[PBEsol (partly with r2SCAN force constants) + T-matrix and Boltzmann transport] 3C-SiC (space group F-43m), Cu_C, charge +3, Cu relaxed off the site, like an interstitial beside a vacancy, no free-carrier scattering, 1e20 defects/cm³ (remark: the same calculation in r2SCAN missed its lab check on dopants that give free carriers; the defect's scattering is probably a little low; from a small supercell, whose images affect the defect strongly): mean phonon scattering rate at 2 THz due solely to defect-induced IFC changes = 0.56 ns⁻¹, mean phonon scattering rate at 3 THz due solely to defect-induced IFC changes = 4.1 ns⁻¹, mean phonon scattering rate at 4 THz due solely to defect-induced IFC changes = 27 ns⁻¹, mean phonon scattering rate at 6 THz due solely to defect-induced IFC changes = 230 ns⁻¹, mean phonon scattering rate at 8 THz due solely to defect-induced IFC changes = 150 ns⁻¹, mean phonon scattering rate at 12 THz due solely to defect-induced IFC changes = 130 ns⁻¹
[PBEsol (partly with r2SCAN force constants) + T-matrix and Boltzmann transport] alpha-Ga2O3 (space group R-3c), Ti_Ga, charge +1, no free-carrier scattering, 1e20 defects/cm³ (remark: the same calculation in r2SCAN missed its lab check on dopants that give free carriers; the defect's scattering is probably a little low): mean phonon scattering rate at 1.5 THz due solely to defect-induced IFC changes = 0.27 ns⁻¹, mean phonon scattering rate at 2 THz due solely to defect-induced IFC changes = 1.2 ns⁻¹, mean phonon scattering rate at 3 THz due solely to defect-induced IFC changes = 16 ns⁻¹, mean phonon scattering rate at 4 THz due solely to defect-induced IFC changes = 39 ns⁻¹, mean phonon scattering rate at 6 THz due solely to defect-induced IFC changes = 31 ns⁻¹, mean phonon scattering rate at 8 THz due solely to defect-induced IFC changes = 81 ns⁻¹
[HSE06 (partly with r2SCAN force constants) + T-matrix and Boltzmann transport] AlAs, O_As, charge -1, O relaxed off the site, no free-carrier scattering, 1e20 defects/cm³ (remark: the same calculation in r2SCAN missed its lab check on dopants that give free carriers; the defect's scattering is probably a little low): mean phonon scattering rate at 0.5 THz due solely to defect-induced IFC changes = 0.069 ns⁻¹, mean phonon scattering rate at 1 THz due solely to defect-induced IFC changes = 1.4 ns⁻¹, mean phonon scattering rate at 1.5 THz due solely to defect-induced IFC changes = 10 ns⁻¹, mean phonon scattering rate at 2 THz due solely to defect-induced IFC changes = 51 ns⁻¹, mean phonon scattering rate at 3 THz due solely to defect-induced IFC changes = 83 ns⁻¹, mean phonon scattering rate at 4 THz due solely to defect-induced IFC changes = 110 ns⁻¹
[HSE06 (partly with r2SCAN force constants) + T-matrix and Boltzmann transport] diamond (C), F_C, charge +1, no free-carrier scattering, 1e20 defects/cm³ (remark: the same calculation in r2SCAN missed its lab check on dopants that give free carriers; from a small supercell, whose images affect the defect strongly): mean phonon scattering rate at 4 THz due solely to defect-induced IFC changes = 0.71 ns⁻¹, mean phonon scattering rate at 6 THz due solely to defect-induced IFC changes = 5.0 ns⁻¹, mean phonon scattering rate at 8 THz due solely to defect-induced IFC changes = 31 ns⁻¹, mean phonon scattering rate at 12 THz due solely to defect-induced IFC changes = 220 ns⁻¹, mean phonon scattering rate at 16 THz due solely to defect-induced IFC changes = 120 ns⁻¹, mean phonon scattering rate at 24 THz due solely to defect-induced IFC changes = 120 ns⁻¹
[r2SCAN + T-matrix and Boltzmann transport] zincblende GeSi, S_Ge, ordered model, charge +1, 1 unpaired electron, no free-carrier scattering, 1e20 defects/cm³ (remark: this method missed its lab check on dopants that give free carriers; leaves out scattering by the defect's spin or reorientation; rough, as its electronic state depends on the k-points; the real, disordered material conducts heat much less well; its structure depends on the supercell's size): mean phonon scattering rate at 0.5 THz due solely to defect-induced IFC changes = 0.030 ns⁻¹, mean phonon scattering rate at 1 THz due solely to defect-induced IFC changes = 0.59 ns⁻¹, mean phonon scattering rate at 1.5 THz due solely to defect-induced IFC changes = 4.6 ns⁻¹, mean phonon scattering rate at 2 THz due solely to defect-induced IFC changes = 37 ns⁻¹, mean phonon scattering rate at 3 THz due solely to defect-induced IFC changes = 63 ns⁻¹, mean phonon scattering rate at 4 THz due solely to defect-induced IFC changes = 60 ns⁻¹
[r2SCAN + T-matrix and Boltzmann transport] c-BP, Hf_B, charge +1, Hf relaxed off the site, no free-carrier scattering, 1e20 defects/cm³ (remark: this method missed its lab check on dopants that give free carriers): mean phonon scattering rate at 1.5 THz due solely to defect-induced IFC changes = 0.14 ns⁻¹, mean phonon scattering rate at 2 THz due solely to defect-induced IFC changes = 0.47 ns⁻¹, mean phonon scattering rate at 3 THz due solely to defect-induced IFC changes = 2.6 ns⁻¹, mean phonon scattering rate at 4 THz due solely to defect-induced IFC changes = 9.7 ns⁻¹, mean phonon scattering rate at 6 THz due solely to defect-induced IFC changes = 150 ns⁻¹, mean phonon scattering rate at 8 THz due solely to defect-induced IFC changes = 170 ns⁻¹
[PBEsol (partly with r2SCAN force constants) + T-matrix and Boltzmann transport] argutite (GeO2), Sn_Ge, neutral, 1e20 defects/cm³ (remark: the same calculation in r2SCAN missed its lab check): mean phonon scattering rate at 1.5 THz due solely to defect-induced IFC changes = 0.11 ns⁻¹, mean phonon scattering rate at 2 THz due solely to defect-induced IFC changes = 0.29 ns⁻¹, mean phonon scattering rate at 3 THz due solely to defect-induced IFC changes = 1.6 ns⁻¹, mean phonon scattering rate at 4 THz due solely to defect-induced IFC changes = 17 ns⁻¹, mean phonon scattering rate at 6 THz due solely to defect-induced IFC changes = 26 ns⁻¹, mean phonon scattering rate at 8 THz due solely to defect-induced IFC changes = 52 ns⁻¹
[PBEsol (partly with r2SCAN force constants) + T-matrix and Boltzmann transport] wurtzite ZnO (space group P63mc), Zr on Zn's site, charge +2, no free-carrier scattering, 1e20 defects/cm³ (remark: the same calculation in r2SCAN missed its lab check on dopants that give free carriers; the defect's scattering is probably a little low; the change in the bonds probably reaches beyond the atoms calculated; the longest shear waves are probably too slow): mean phonon scattering rate at 0.5 THz due solely to defect-induced IFC changes = 0.55 ns⁻¹, mean phonon scattering rate at 1 THz due solely to defect-induced IFC changes = 7.1 ns⁻¹
[r2SCAN + T-matrix and Boltzmann transport] rutile SnO2, As_Sn, charge +1, no free-carrier scattering, 1e20 defects/cm³ (remark: this method missed its lab check on dopants that give free carriers; the defect's scattering is probably a little low): mean phonon scattering rate at 1.5 THz due solely to defect-induced IFC changes = 0.22 ns⁻¹, mean phonon scattering rate at 2 THz due solely to defect-induced IFC changes = 0.79 ns⁻¹, mean phonon scattering rate at 3 THz due solely to defect-induced IFC changes = 12 ns⁻¹, mean phonon scattering rate at 4 THz due solely to defect-induced IFC changes = 31 ns⁻¹, mean phonon scattering rate at 6 THz due solely to defect-induced IFC changes = 51 ns⁻¹, mean phonon scattering rate at 8 THz due solely to defect-induced IFC changes = 95 ns⁻¹
[r2SCAN + T-matrix and Boltzmann transport] InAs, N_As, neutral, 1e20 defects/cm³ (remark: this method missed its lab check; the host's gap nearly or wholly closes in this functional): mean phonon scattering rate at 0.5 THz due solely to defect-induced IFC changes = 0.015 ns⁻¹, mean phonon scattering rate at 1 THz due solely to defect-induced IFC changes = 0.97 ns⁻¹, mean phonon scattering rate at 1.5 THz due solely to defect-induced IFC changes = 21 ns⁻¹, mean phonon scattering rate at 2 THz due solely to defect-induced IFC changes = 70 ns⁻¹
[PBEsol (partly with r2SCAN force constants) + T-matrix and Boltzmann transport] GaN, Nb_Ga, charge +2, no free-carrier scattering, 1e20 defects/cm³ (remark: the same calculation in r2SCAN missed its lab check on dopants that give free carriers; the defect's scattering is probably a little low; from a small supercell, whose images affect the defect strongly): mean phonon scattering rate at 1 THz due solely to defect-induced IFC changes = 0.060 ns⁻¹, mean phonon scattering rate at 1.5 THz due solely to defect-induced IFC changes = 0.30 ns⁻¹, mean phonon scattering rate at 2 THz due solely to defect-induced IFC changes = 0.95 ns⁻¹, mean phonon scattering rate at 3 THz due solely to defect-induced IFC changes = 4.5 ns⁻¹, mean phonon scattering rate at 4 THz due solely to defect-induced IFC changes = 18 ns⁻¹, mean phonon scattering rate at 6 THz due solely to defect-induced IFC changes = 34 ns⁻¹
[r2SCAN + T-matrix and Boltzmann transport] monoclinic ZrO2, N_O, threefold O site, charge -1, no free-carrier scattering, 1e20 defects/cm³ (remark: this method missed its lab check on dopants that give free carriers; the defect's scattering is probably a little low; the host's anharmonic force constants fit less well than usual): mean phonon scattering rate at 1.5 THz due solely to defect-induced IFC changes = 0.17 ns⁻¹, mean phonon scattering rate at 2 THz due solely to defect-induced IFC changes = 0.51 ns⁻¹, mean phonon scattering rate at 3 THz due solely to defect-induced IFC changes = 5.0 ns⁻¹, mean phonon scattering rate at 4 THz due solely to defect-induced IFC changes = 19 ns⁻¹, mean phonon scattering rate at 6 THz due solely to defect-induced IFC changes = 16 ns⁻¹, mean phonon scattering rate at 8 THz due solely to defect-induced IFC changes = 19 ns⁻¹
[HSE06 (partly with r2SCAN force constants) + T-matrix and Boltzmann transport] GaAs, W_Ga, charge +1, 2 unpaired electrons, no free-carrier scattering, 1e20 defects/cm³ (remark: the same calculation in r2SCAN missed its lab check on dopants that give free carriers; the defect's scattering is probably a little low; leaves out scattering by the defect's spin or reorientation): mean phonon scattering rate at 0.5 THz due solely to defect-induced IFC changes = 0.015 ns⁻¹, mean phonon scattering rate at 1 THz due solely to defect-induced IFC changes = 0.32 ns⁻¹, mean phonon scattering rate at 1.5 THz due solely to defect-induced IFC changes = 2.4 ns⁻¹, mean phonon scattering rate at 2 THz due solely to defect-induced IFC changes = 15 ns⁻¹, mean phonon scattering rate at 3 THz due solely to defect-induced IFC changes = 22 ns⁻¹, mean phonon scattering rate at 4 THz due solely to defect-induced IFC changes = 4.2 ns⁻¹
[HSE06 (partly with r2SCAN force constants) + T-matrix and Boltzmann transport] BN (space group F-43m), Ti_B, charge +1, no free-carrier scattering, 1e20 defects/cm³ (remark: the same calculation in r2SCAN missed its lab check on dopants that give free carriers; the defect's scattering is probably a little low; from a small supercell, whose images affect the defect strongly): mean phonon scattering rate at 3 THz due solely to defect-induced IFC changes = 0.59 ns⁻¹, mean phonon scattering rate at 4 THz due solely to defect-induced IFC changes = 2.1 ns⁻¹, mean phonon scattering rate at 6 THz due solely to defect-induced IFC changes = 15 ns⁻¹, mean phonon scattering rate at 8 THz due solely to defect-induced IFC changes = 100 ns⁻¹, mean phonon scattering rate at 12 THz due solely to defect-induced IFC changes = 240 ns⁻¹, mean phonon scattering rate at 16 THz due solely to defect-induced IFC changes = 130 ns⁻¹
[HSE06 (partly with r2SCAN force constants) + T-matrix and Boltzmann transport] ZnInGaO4 (space group R3m), Zr_Ga, ordered model, charge +1, no free-carrier scattering, 1e20 defects/cm³ (remark: the same calculation in r2SCAN missed its lab check on dopants that give free carriers; the defect's scattering is probably a little low; the real, disordered material conducts heat much less well): mean phonon scattering rate at 0.5 THz due solely to defect-induced IFC changes = 0.0038 ns⁻¹, mean phonon scattering rate at 1 THz due solely to defect-induced IFC changes = 0.061 ns⁻¹, mean phonon scattering rate at 1.5 THz due solely to defect-induced IFC changes = 0.32 ns⁻¹, mean phonon scattering rate at 2 THz due solely to defect-induced IFC changes = 1.1 ns⁻¹, mean phonon scattering rate at 3 THz due solely to defect-induced IFC changes = 34 ns⁻¹, mean phonon scattering rate at 4 THz due solely to defect-induced IFC changes = 22 ns⁻¹
[r2SCAN + T-matrix and Boltzmann transport] Si, O_Si, neutral, O relaxed off the site, like an interstitial beside a vacancy, 1e20 defects/cm³ (remark: this method missed its lab check): mean phonon scattering rate at 1 THz due solely to defect-induced IFC changes = 0.90 ns⁻¹, mean phonon scattering rate at 1.5 THz due solely to defect-induced IFC changes = 9.8 ns⁻¹, mean phonon scattering rate at 2 THz due solely to defect-induced IFC changes = 190 ns⁻¹, mean phonon scattering rate at 3 THz due solely to defect-induced IFC changes = 99 ns⁻¹, mean phonon scattering rate at 4 THz due solely to defect-induced IFC changes = 130 ns⁻¹, mean phonon scattering rate at 6 THz due solely to defect-induced IFC changes = 150 ns⁻¹
[HSE06 (partly with r2SCAN force constants) + T-matrix and Boltzmann transport] InP, As_P, neutral, 1e20 defects/cm³ (remark: the same calculation in r2SCAN missed its lab check): mean phonon scattering rate at 0.5 THz due solely to defect-induced IFC changes = 0.00052 ns⁻¹, mean phonon scattering rate at 1 THz due solely to defect-induced IFC changes = 0.014 ns⁻¹, mean phonon scattering rate at 1.5 THz due solely to defect-induced IFC changes = 0.20 ns⁻¹, mean phonon scattering rate at 2 THz due solely to defect-induced IFC changes = 3.8 ns⁻¹, mean phonon scattering rate at 3 THz due solely to defect-induced IFC changes = 3.7 ns⁻¹
[r2SCAN + T-matrix and Boltzmann transport] α-Al2O3, N_O, charge +5, N relaxed off the site, like an interstitial beside a vacancy, no free-carrier scattering, 1e20 defects/cm³ (remark: this method missed its lab check on dopants that give free carriers; the defect's scattering is probably a little low): mean phonon scattering rate at 2 THz due solely to defect-induced IFC changes = 3.4 ns⁻¹, mean phonon scattering rate at 3 THz due solely to defect-induced IFC changes = 18 ns⁻¹, mean phonon scattering rate at 4 THz due solely to defect-induced IFC changes = 81 ns⁻¹, mean phonon scattering rate at 6 THz due solely to defect-induced IFC changes = 370 ns⁻¹, mean phonon scattering rate at 8 THz due solely to defect-induced IFC changes = 350 ns⁻¹, mean phonon scattering rate at 12 THz due solely to defect-induced IFC changes = 330 ns⁻¹
[PBEsol (partly with r2SCAN force constants) + T-matrix and Boltzmann transport] MgO (space group Fm-3m), Rh on Mg's site, charge +1, no free-carrier scattering, 1e20 defects/cm³ (remark: the same calculation in r2SCAN missed its lab check on dopants that give free carriers; the defect's scattering is probably a little low): mean phonon scattering rate at 2 THz due solely to defect-induced IFC changes = 0.079 ns⁻¹, mean phonon scattering rate at 3 THz due solely to defect-induced IFC changes = 0.33 ns⁻¹, mean phonon scattering rate at 4 THz due solely to defect-induced IFC changes = 0.96 ns⁻¹, mean phonon scattering rate at 6 THz due solely to defect-induced IFC changes = 4.9 ns⁻¹, mean phonon scattering rate at 8 THz due solely to defect-induced IFC changes = 22 ns⁻¹, mean phonon scattering rate at 12 THz due solely to defect-induced IFC changes = 98 ns⁻¹
[PBEsol (partly with r2SCAN force constants) + T-matrix and Boltzmann transport] GaP, Mg_i, charge +2, no free-carrier scattering, 1e20 defects/cm³ (remark: the same calculation in r2SCAN missed its lab check on dopants that give free carriers; the defect's scattering is probably a little low): mean phonon scattering rate at 0.5 THz due solely to defect-induced IFC changes = 0.0032 ns⁻¹, mean phonon scattering rate at 1 THz due solely to defect-induced IFC changes = 0.071 ns⁻¹, mean phonon scattering rate at 1.5 THz due solely to defect-induced IFC changes = 0.63 ns⁻¹, mean phonon scattering rate at 2 THz due solely to defect-induced IFC changes = 5.4 ns⁻¹, mean phonon scattering rate at 3 THz due solely to defect-induced IFC changes = 72 ns⁻¹
[PBEsol (partly with r2SCAN force constants) + T-matrix and Boltzmann transport] AlN, Cl_N, charge +2, no free-carrier scattering, 1e20 defects/cm³ (remark: the same calculation in r2SCAN missed its lab check on dopants that give free carriers; the defect's scattering is probably a little low): mean phonon scattering rate at 2 THz due solely to defect-induced IFC changes = 0.25 ns⁻¹, mean phonon scattering rate at 3 THz due solely to defect-induced IFC changes = 1.6 ns⁻¹, mean phonon scattering rate at 4 THz due solely to defect-induced IFC changes = 8.4 ns⁻¹, mean phonon scattering rate at 6 THz due solely to defect-induced IFC changes = 140 ns⁻¹, mean phonon scattering rate at 8 THz due solely to defect-induced IFC changes = 140 ns⁻¹, mean phonon scattering rate at 12 THz due solely to defect-induced IFC changes = 110 ns⁻¹
[r2SCAN + T-matrix and Boltzmann transport] Ge, Rh_Ge, charge -1, no free-carrier scattering, 1e20 defects/cm³ (remark: this method missed its lab check on dopants that give free carriers; rough, as its electronic state depends on the k-points): mean phonon scattering rate at 0.5 THz due solely to defect-induced IFC changes = 1.1 ns⁻¹, mean phonon scattering rate at 1 THz due solely to defect-induced IFC changes = 270 ns⁻¹, mean phonon scattering rate at 1.5 THz due solely to defect-induced IFC changes = 57 ns⁻¹, mean phonon scattering rate at 2 THz due solely to defect-induced IFC changes = 49 ns⁻¹, mean phonon scattering rate at 3 THz due solely to defect-induced IFC changes = 62 ns⁻¹, mean phonon scattering rate at 4 THz due solely to defect-induced IFC changes = 14 ns⁻¹
[r2SCAN + T-matrix and Boltzmann transport] AlSb, Mg_Al, charge -1, no free-carrier scattering, 1e20 defects/cm³ (remark: this method missed its lab check on dopants that give free carriers; the defect's scattering is probably a little low): mean phonon scattering rate at 0.5 THz due solely to defect-induced IFC changes = 0.029 ns⁻¹, mean phonon scattering rate at 1 THz due solely to defect-induced IFC changes = 0.69 ns⁻¹, mean phonon scattering rate at 1.5 THz due solely to defect-induced IFC changes = 19 ns⁻¹, mean phonon scattering rate at 2 THz due solely to defect-induced IFC changes = 55 ns⁻¹, mean phonon scattering rate at 3 THz due solely to defect-induced IFC changes = 28 ns⁻¹
[PBEsol (partly with r2SCAN force constants) + T-matrix and Boltzmann transport] cubic AlP, C_Al, charge +1, no free-carrier scattering, 1e20 defects/cm³ (remark: the same calculation in r2SCAN missed its lab check on dopants that give free carriers; the defect's scattering is probably a little low): mean phonon scattering rate at 1 THz due solely to defect-induced IFC changes = 0.059 ns⁻¹, mean phonon scattering rate at 1.5 THz due solely to defect-induced IFC changes = 0.41 ns⁻¹, mean phonon scattering rate at 2 THz due solely to defect-induced IFC changes = 2.0 ns⁻¹, mean phonon scattering rate at 3 THz due solely to defect-induced IFC changes = 31 ns⁻¹, mean phonon scattering rate at 4 THz due solely to defect-induced IFC changes = 98 ns⁻¹, mean phonon scattering rate at 6 THz due solely to defect-induced IFC changes = 120 ns⁻¹
[r2SCAN + T-matrix and Boltzmann transport] wurtzite BeO (space group P63mc), Zn_Be, neutral, 1e20 defects/cm³ (remark: this method missed its lab check): mean phonon scattering rate at 3 THz due solely to defect-induced IFC changes = 0.35 ns⁻¹, mean phonon scattering rate at 4 THz due solely to defect-induced IFC changes = 1.3 ns⁻¹, mean phonon scattering rate at 6 THz due solely to defect-induced IFC changes = 11 ns⁻¹, mean phonon scattering rate at 8 THz due solely to defect-induced IFC changes = 81 ns⁻¹, mean phonon scattering rate at 12 THz due solely to defect-induced IFC changes = 70 ns⁻¹, mean phonon scattering rate at 16 THz due solely to defect-induced IFC changes = 45 ns⁻¹
[HSE06 (partly with r2SCAN force constants) + T-matrix and Boltzmann transport] β-Si3N4, Al_Si, charge -1, no free-carrier scattering, 1e20 defects/cm³ (remark: the same calculation in r2SCAN missed its lab check on dopants that give free carriers; the defect's scattering is probably a little low; this method makes the pure crystal's conductivity far too high): mean phonon scattering rate at 2 THz due solely to defect-induced IFC changes = 0.099 ns⁻¹, mean phonon scattering rate at 3 THz due solely to defect-induced IFC changes = 1.3 ns⁻¹, mean phonon scattering rate at 4 THz due solely to defect-induced IFC changes = 2.1 ns⁻¹, mean phonon scattering rate at 6 THz due solely to defect-induced IFC changes = 16 ns⁻¹, mean phonon scattering rate at 8 THz due solely to defect-induced IFC changes = 51 ns⁻¹, mean phonon scattering rate at 12 THz due solely to defect-induced IFC changes = 59 ns⁻¹
[PBEsol (partly with r2SCAN force constants) + T-matrix and Boltzmann transport] c-In2O3, Zr_In, C2-symmetric In site, charge +1, no free-carrier scattering, 1e20 defects/cm³ (remark: the same calculation in r2SCAN missed its lab check on dopants that give free carriers; the defect's scattering is probably a little low): mean phonon scattering rate at 0.5 THz due solely to defect-induced IFC changes = 0.0036 ns⁻¹, mean phonon scattering rate at 1 THz due solely to defect-induced IFC changes = 0.064 ns⁻¹, mean phonon scattering rate at 1.5 THz due solely to defect-induced IFC changes = 0.36 ns⁻¹, mean phonon scattering rate at 2 THz due solely to defect-induced IFC changes = 1.4 ns⁻¹, mean phonon scattering rate at 3 THz due solely to defect-induced IFC changes = 11 ns⁻¹, mean phonon scattering rate at 4 THz due solely to defect-induced IFC changes = 15 ns⁻¹
[PBEsol (partly with r2SCAN force constants) + T-matrix and Boltzmann transport] GaSb, B_Ga, neutral, 1e20 defects/cm³ (remark: the same calculation in r2SCAN missed its lab check; the host's gap nearly or wholly closes in this functional): mean phonon scattering rate at 0.5 THz due solely to defect-induced IFC changes = 0.035 ns⁻¹, mean phonon scattering rate at 1 THz due solely to defect-induced IFC changes = 1.1 ns⁻¹, mean phonon scattering rate at 1.5 THz due solely to defect-induced IFC changes = 22 ns⁻¹, mean phonon scattering rate at 2 THz due solely to defect-induced IFC changes = 54 ns⁻¹, mean phonon scattering rate at 3 THz due solely to defect-induced IFC changes = 2.9 ns⁻¹